Calculated properties

Ti16Cu2Ag9 in C2/m, two widely spaced dopants
functional: r2SCAN+D3(BJ)+SOC
DOS near EF (about ±0.4 eV): 0.784 states/eV per atom
binding energy Eb of the defect pair (negative for attraction): 0.072 eV

La2ZnGa2 in C2/m
functional: PBEsol
DOS near EF (about ±0.4 eV): 0.710 states/eV per atom

Ca3Mg2Ga4 in C2/m, neutral H in an interstitial position, 27-atom supercell
functional: HSE06
DOS near EF (about ±0.4 eV): 0.336 states/eV per atom

Sr2TiMnSe6 in P-3m1
functional: TM
DOS near EF (about ±0.4 eV): 0.366 states/eV per atom
spin polarization around the Fermi energy: 0.32 %
maximum local spin moment: 2.715 μ_B

ZrFeGa5 in P4/mmm
functional: r2SCAN
DOS near EF (about ±0.4 eV): 0.372 states/eV per atom

Ti7VCN7 in R3m
functional: PBEsol
DOS near EF (about ±0.4 eV): 0.427 states/eV per atom

ZrMn6AlIn3Sn2 in P-6m2
functional: r2SCAN
DOS near EF (about ±0.4 eV): 0.589 states/eV per atom
spin polarization around the Fermi energy: -33.07 %
maximum local spin moment: 3.743 μ_B
excess enthalpy over a mechanical mixture of P-6m2 ZrMn6AlSn5 and P-6m2 ZrMn6AlIn5: 26.35 meV/atom

Mg3Au12In in P4/mmm
functional: r2SCAN-L
DOS near EF (about ±0.4 eV): 0.316 states/eV per atom

CaNi3O4 in Pm-3n, S at the O position, sublattice concentration 1/16
functional: r2SCAN
DOS near EF (about ±0.4 eV): 0.307 states/eV per atom

ZrMo3S6Te2 in P3m1
functional: rev-vdW-DF2
DOS near EF (about ±0.4 eV): 0.229 states/eV per atom

Ca2PtNiN in P4/mmm, Pd at the Pt position, sublattice concentration 1/6
functional: HSE06
DOS near EF (about ±0.4 eV): 0.294 states/eV per atom

InAg17Te12 in C2
functional: HISS
DOS near EF (about ±0.4 eV): 0.339 states/eV per atom

Fe3Ir in R-3m
functional: OFR2
DOS near EF (about ±0.4 eV): 0.701 states/eV per atom
spin polarization around the Fermi energy: -9.35 %
maximum local spin moment: 2.785 μ_B

Hf6PtSn in Pm-3, neutral Pt monovacancy, 32-atom supercell
functional: r2SCAN
DOS near EF (about ±0.4 eV): 0.904 states/eV per atom

Cu2MnGaSe4 in I-42m
functional: r2SCAN
DOS near EF (about ±0.4 eV): 0.399 states/eV per atom
spin polarization around the Fermi energy: 56.06 %
maximum local spin moment: 4.256 μ_B

BaPdGa6 in P4/mmm, In at the Pd position, sublattice concentration 1/4
functional: r2SCAN+SOC
DOS near EF (about ±0.4 eV): 0.289 states/eV per atom

TaFe4Rh in F-43m, Ru at the Fe position, sublattice concentration 1/16
functional: r2SCAN
DOS near EF (about ±0.4 eV): 0.843 states/eV per atom
spin polarization around the Fermi energy: -30.80 %
total spin moment ms of the cell: 35.32 μ_B
maximum local spin moment: 2.399 μ_B

Zr4ZnO2 in P21/m, neutral Zr-on-Zn antisite, 28-atom cell
functional: SG4
DOS near EF (about ±0.4 eV): 0.521 states/eV per atom

ordered V6Mo0.5W0.5Mn in I4/mmm
functional: r2SCAN+rVV10
DOS near EF (about ±0.4 eV): 1.179 states/eV per atom
excess enthalpy over a mechanical mixture of P4/mmm V6MoMn and P4/mmm V6WMn: -0.303 meV/atom

BaCoSi in P4/nmm
functional: HSE06
DOS near EF (about ±0.4 eV): 0.373 states/eV per atom
spin polarization around the Fermi energy: -18.11 %
maximum local spin moment: 0.067 μ_B

TaMo11Ir4 in P1, two widely spaced dopants
functional: HSE06
DOS near EF (about ±0.4 eV): 0.796 states/eV per atom

TaRuCoPt in Pmmm, Fe at the Co position, sublattice concentration 1/8
functional: MS-B86bl
DOS near EF (about ±0.4 eV): 0.627 states/eV per atom
spin polarization around the Fermi energy: 0.19 %
total spin moment ms of the cell: 7.404 μ_B
maximum local spin moment: 2.108 μ_B

Pt2FeNi2Si2 in C2/m
functional: r2SCAN
DOS near EF (about ±0.4 eV): 0.520 states/eV per atom
spin polarization around the Fermi energy: -27.02 %
GH: 62.87 GPa
Young's modulus (Voigt–Reuss–Hill average): 171.1 GPa
maximum local spin moment: 2.807 μ_B
excess enthalpy over a mechanical mixture of C2/m Pt2Ni3Si2 and C2/m Pt2Fe3Si2: 23.14 meV/atom

Zr2TaWC4 in P2/m
functional: HISS
DOS near EF (about ±0.4 eV): 0.239 states/eV per atom